Computed values

* the reaction AlH2Cl* → AlHCl* + H* on Al-terminated Al3Ta(110): harmonic transition-state theory on rev-vdW-DF2 (remark: this method missed its lab check on barriers) log10(kf/s⁻¹) at 200 °C 6.3, log10(kf/s⁻¹) at 300 °C 7.7, log10(kf/s⁻¹) at 400 °C 8.6, log10 of the reactive uptake coefficient per gas-surface collision at T = 300 °C 0.0
* indium gallium zinc oxide (P2/m), N–Si complex (N_O–Si_Ga), chemically ordered cations, lowest-energy relaxed structure in each charge state: r2SCAN (remark: not checked against measurements) relaxation volume for q = +2, EF at the VBM 5.2 Å^3, relaxation volume at charge +2, Fermi level at the bottom of the conduction band 11.5 Å^3, strain derivative of the defect formation energy, dE_f/dε, for biaxial tension in the (001) plane, q = +2, EF at the VBM 123 meV/%, dE^f/dε under [100] uniaxial tension, charge state +2, EF = EV 7 meV/%
* gas-phase reaction HfF4 → HfF3 + F: a collision-limit estimate on ωB97M(2)//PBE0-D3(BJ) with Lindemann falloff (remark: not checked against measurements) log10 of the upper-bound rate coefficient in s⁻¹ (300 °C, 100 Pa N2 buffer gas) -42.7
* La-doped layered hexagonal Al0.75Sc0.25N (16.7% of cation sites, layers held flat), lattice-matched in plane to wurtzite (0001), biaxially strained by +3%, one SQS supercell (Al28Sc12La8N48): r2SCAN+rVV10 (remark: not checked against measurements) relative energy with respect to the wurtzite film 183.5 meV per formula unit
* indium gallium oxide (amorphous, 1 In per 1 Ga), Ga atom (bonded to 4 O; 3.93 Å from the defect) at an O vacancy (charge +2; the missing O was bonded to 2 In and 1 Ga; nearest metals In at 2.2 Å, In at 2.2 Å, Ga at 2.3 Å, Ga at 3.5 Å and Ga at 3.5 Å): r2SCAN (remark: not checked against measurements; a learned potential made the glass; without the cell's charged background, about 0.2 eV higher per unit of positive charge; with the core hole its sign may differ) ΔEB(Ga 1s, initial state) with respect to the pristine-film Ga average 0.04 eV, defect-induced initial-state shift in the Ga 1s binding energy of the same atom 0.06 eV
* isolated neutral Na–S diatomic system, lowest electronic state found, relative to the separated-atom limit: scalar-relativistic r2SCAN (remark: not checked against measurements) E_int at R = 0.9 Å 62.79 eV, E_int at R = 1 Å 41.42 eV, E_int at R = 1.1 Å 28.26 eV, E_int at R = 1.2 Å 19.71 eV, E_int at R = 1.3 Å 13.76 eV, E_int at R = 1.4 Å 9.350 eV
* gas-phase reaction cyclo[C(CH2CH3)(SiCl3)CHCHCHCH] → EtCp + SiCl3: ωB97M-V//PBE0-D3(BJ) (remark: not checked against measurements) reaction enthalpy at 298 K 304.3 kJ mol⁻¹
* w-GaN with 6.25% Hf and 2.08% compensating vacancies on the cation sublattice, zero stress, single Ga44Hf3N48 SQS, homogeneous polarization switching via the nonpolar h-BN-like phase: r2SCAN (remark: not checked against measurements) ΔEsw (switching barrier) 387.3 meV per formula unit, reaction energy of polarization switching, E_final − E_initial, without dopant rearrangement 2.1 meV per formula unit, spontaneous polarisation along c, taken as half the switched charge 127.6 μC/cm2
* tetragonal (P42/nmc) ZrO2 with Ge on 3.12% of the cation sites and uncompensated vacancies on 3.12% of the O sites, stress-free, one quasi-random Zr31GeO62 cell: PBEsol (remark: the same calculation in r2SCAN+rVV10 missed its lab check) energy relative to the polar orthorhombic Pca2_1 phase 4.7 meV per formula unit
* moly disilicide(1 1 1) slab (I4/mmm), C11b structure, 16.3 Å slab, Si-terminated on both sides, cleaved at the 0.37 Å interlayer spacing, relaxed in a 1×1 cell, topmost Si atom: r2SCAN outward relaxation relative to the bulk-terminated position 0.09 angstrom, lateral displacement relative to the bulk-terminated position 0.30 angstrom, Bader charge -0.14 e, nearest-neighbour Si-Si distance 2.374 angstrom
* W(110) with a terrace F density of 8.0 per nm², etch step *WF4 + *F → WF5(g) (the W is an adatom, and takes F from the terrace), surface area of 1.13 nm² per cell: r2SCAN+rVV10 (remark: not checked against measurements; a higher saddle may lie on the way) activation energy barrier 0.90 eV, barrier for the reverse step, starting from the adsorbed products 0.27 eV
* reaction CH2CHCHCH* + O* → CH2CHCHC* + OH* on the Ru(10-11) surface: harmonic transition-state theory on r2SCAN+rVV10//rev-vdW-DF2 (remark: the same calculation in rev-vdW-DF2 missed its lab check on barriers) log10 of the forward reaction rate per site in s⁻¹ at unit coverages and 200 °C 1.0, log10 of the forward reaction rate per site in s⁻¹ at unit coverages and 300 °C 3.2, log10 of the forward reaction rate per site in s⁻¹ at unit coverages and 400 °C 4.7, log10 of the site-normalized backward rate constant in s⁻¹ at unit coverages, 300 °C 1.7
* the gas-phase dissociative ionization e⁻ + CuF(dmap) → Cu(dmap)⁺ + F + 2 e⁻, dmap: 1-dimethylamino-2-propoxo: ωB97M-V//ωB97X-D3(BJ) (remark: not checked against measurements) 0 K thermochemical threshold energy 11.53 eV
* atomic fluorine overlayer on the molybdenum (321) surface, in-plane cell area 1.11 nm²: RPBE//rev-vdW-DF2 integral formation energy per adsorbate at 0.9 nm⁻², referred to gaseous F2 -4.37 eV, integral formation energy per adsorbate at 3.6 nm⁻², referred to gaseous F2 -4.37 eV, integral formation energy per adsorbate at 5.4 nm⁻², referred to gaseous F2 -4.30 eV, integral formation energy per adsorbate at 7.2 nm⁻², referred to gaseous F2 -4.11 eV, integral formation energy per adsorbate at 10.8 nm⁻², referred to gaseous F2 -3.87 eV, integral formation energy per adsorbate at 16.2 nm⁻², referred to gaseous F2 -3.50 eV
* amorphous WN with one added V atom, inserted into the largest voids, then relaxed, average over sites: PBEsol on r2SCAN geometries (remark: the same calculation in r2SCAN missed its lab check; a learned potential made the glass; single hops understate the barrier to diffusion) migration barrier of the lowest-energy single hop, relative to its starting site 1.38 eV, saddle-point energy of the lowest-barrier hop relative to bulk V 0.05 eV
* gas-phase reaction MoOClI⁻ → MoOCl + I⁻: ωB97M-V//ωB97X-D3(BJ) (remark: not checked against measurements) D(0 K) 2.41 eV
* Mo(HBr)(NH)Br3* on the Mo/N-terminated β-Mo2N(001) surface: rev-vdW-DF2 internal N-H bond length of the adsorbate 1.03 angstrom
* OH-terminated amorphous HfO2 (6.7 OH nm⁻²), reaction HfCl4 → HfCl3* + Cl* at a full inhibitor layer of trimethoxy(propyl)silane (bound by Si(nPr)(OMe)3 + H* → SiC5H13O2* + CH4O; 2.5 per nm²), less one molecule per cell,, 1.19 nm² slab cell, gas phase at 10 Pa: transition-state theory on ωB97M-V//r2SCAN+rVV10 (remark: not checked against measurements; from a constrained structure, not a true saddle; one patch of a glass that a learned potential made; the product can fall back, so it assumes a further step that takes 1 s; with estimated vibrations) log10 of the site-normalised net rate (s⁻¹) at 150 °C, parallel reactions not considered -6.1, log10 of the site-normalised net rate (s⁻¹) at 250 °C, parallel reactions not considered -4.8, log10 of the site-normalised net rate (s⁻¹) at 350 °C, parallel reactions not considered -4.0
* low-density amorphous SiO2, one H2O molecule, at rest in the lowest-energy site of one cell, centered 3.02 Å from the nearest atom of the pristine glass, shortest contact H–O 2.21 Å: r2SCAN+rVV10 (remark: the glass is a bond-switching model) highest harmonic frequency of the guest (host atoms fixed) 3850 cm-1, 2nd highest harmonic frequency from the guest-only partial Hessian 3740 cm-1, harmonic wavenumber ν̃ of the 3rd highest guest mode in a rigid glass matrix 1610 cm-1, guest harm. vib. freq. (4th highest, glass fixed) 400 cm-1, guest harm. vib. freq. (5th highest, glass fixed) 310 cm-1, guest harm. vib. freq. (6th highest, glass fixed) 230 cm-1
* clean Si(001)-2×1, band of the Si-H stretch of SiH bonded to three Si (one mode per cell) at the reacting site after the step Si2H6(g) → Si2H5* + H* (at the two atoms of one dimer (bare Si and bare Si)), 2.4 nm² cell: PBEsol (remark: not checked against measurements; the product may have lower forms; rough, from few k-points) integrated IR absorption intensity per cell, summed over both in-plane polarisations 9.1 km/mol
* gas-phase reaction Al(N(CH3)2)Br2 → AlBr2 + N(CH3)2: RPBE//PBE0-D3(BJ) (remark: not checked against measurements) reaction enthalpy at 298 K 313.4 kJ mol⁻¹
* SiH2(NEt2)2 adsorbed on hydroxylated anatase TiO2(001), with 4.7 terminal OH per nm², adsorbed without dissociation, 0.39/nm²: HSE06-D3//r2SCAN+rVV10 (remark: not checked against measurements; the real surface's reconstruction is left out; at best metastable, as a reacted form is lower in r2SCAN+rVV10) E_ads (negative for stable adsorption) -1.06 eV
* gas-phase reaction GeMe3(NEtMe) → GeHMe3 + MeN=CHMe: PBE0-D3(BJ) imaginary frequency of the transition state (absolute value) 668 cm-1, d(C-H) of the breaking bond in the transition state 2.080 angstrom, d(Ge-N) of the breaking bond in the transition state 2.011 angstrom, r‡(Ge···H), forming 1.977 angstrom
* clean Cu(100), ordered monolayer of the carboxylic acid C12H24O2 (R-COOH → RCOO* + ½ H2, R = undecyl), grafting density 5.26 molecules/nm², 2 per simulation cell: rev-vdW-DF2 n(gauche) for the tail bonds 0 per cell, average number of bonds to the surface 2.5 per molecule, average O–Cu bond length (molecule–surface) 2.03 angstrom